When an In atom (bonded to 5 O and 1 H; to 6 O without the defect; 2.14 Å from the defect) at an O vacancy holding two H (charge 0; as two H on metals; the missing O was bonded to 2 In and 2 Zn; nearest metals In at 1.9 Å, In at 2.2 Å, Zn at 2.3 Å, Zn at 2.3 Å and Ga at 3.4 Å) in amorphous InGaZnO4 of low density (5.24 g/cm³) is calculated with r2SCAN (remark: such values missed their lab check, which had only other elements; a learned potential made the glass), the C_Q(¹¹⁵In) is -242 MHz and the electric field gradient asymmetry parameter is 0.79.